Computed values

Within r²SCAN, monoclinic GaRu$_2$Zn$_6$ in #12 is found to have a quadrupole coupling size (Ga) of 51.8 MHz and a highest NQR line (Ga) of 26.1 MHz.